With RPBE//rev-vdW-DF2, we obtain for the reaction CH3C(O)CHCCHC* → CH2C(O)CHCCHC* + H* on Ru(0001) an activation barrier from the adsorbed reactant of 0.63 eV.
With RPBE//rev-vdW-DF2, we obtain for the reaction Mo((CH3)3CN)* → Mo(CH3C(CH2)(CH3)N)* + H* on Mo(321) an activation barrier from the adsorbed reactant of 0.87 eV.
Calculations on the reaction C2H2* → 2 CH* on Rh(111) precovered with 4.0 N per nm² (1.01 nm² cell) with rev-vdW-DF2 (remark: this method missed its lab check on clean surfaces' barriers; the saddle has no imaginary mode on a rigid slab; DFT didn't follow the whole path) yield an activation barrier from the adsorbed reactant of 0.66 eV and a reverse activation barrier from the separately adsorbed products of 0.80 eV.